compound, theory, result
C-decorated (11-21) grain boundary of Ru (interstitial site no. 1), r2SCAN, segregation energy per point defect -0.621 eV; GB energy 0.545 J/m2; excess volume per unit area 0.347 angstrom; specific GB resistivity γ 0.659 fΩ m²
a Σ5 twist (100) grain boundary in Cu with C in hole 1, r2SCAN, excess volume per unit area 0.412 angstrom; specific GB resistivity γ 0.49 fΩ m²
"atom of selenium inserted among 2 Hf and 5 Si neighbours in a void of the amorphous Hf0.50Si0.50 contact film on Si (sample no. 4, site no. 3)", "r²SCAN (VASP, relaxed, force limit: 0.01, spin orbit: False)", segregation energy relative to the bulk -0.37 eV; electron Schottky barrier shift Δφ_Bn -0.036 eV; dopant-induced volume change 13.4 Å^3
Σ11(332) grain boundary in W with Si at interstitial site 2 and O at interstitial site 3, r2SCAN, excess volume per unit area 1.01 angstrom; specific GB resistivity γ 1.434 fΩ m²
"S migration along the Si³⁺–O–Si⁴⁺ bridge at the Si(110)/SiO2 interface (model B, across site 26, ∠Si–O–Si = 138°)", HSE06, migration energy 0.23 eV
O-doped Cu Σ5(310) GB (interstitial site 1), "r²SCAN (VASP, on a learned potential's structure, cutoff ev: 450, mesh ang: 32)", segregation energy per point defect -1.04 eV; GB energy 0.14 J/m2
"As substituting for Si in plane 4 (site 4, 4 Si neighbors) at the a-Ti0.50Si0.50/Si interface, sample 14", "r²SCAN (our DFT code, on VASP's structure)", segregation energy relative to the bulk -0.31 eV; electron Schottky barrier shift Δφ_Bn -0.450 eV
reaction between (H3C)3Si-OCH3 and HF, CCSD(T) at the basis limit, ΔE -0.422 eV